| formula | symmetry | case | theory | result |
|---|---|---|---|---|
| ScVAu4 | P4/mmm | Ni substituting for Au (next to 5 Au, 4 Sc and 1 V), 1 in 16 | DFT (PBEsol) | mean density of states in a window of roughly ±0.4 eV centred on EF 0.537 states/eV per atom; DOS spin polarization near EF 33.54 %; net spin magnetization integrated over the cell 5.586 Bohr magnetons; highest spin magnetic moment among all atomic sites 1.666 Bohr magnetons |
| Hf4BiAsP2(11-20) surface | P-6m2, hexagonal | t_film = 9.3 Å | HISS | mean density of states in a window of roughly ±0.2 eV centred on EF 0.245 states/eV per atom |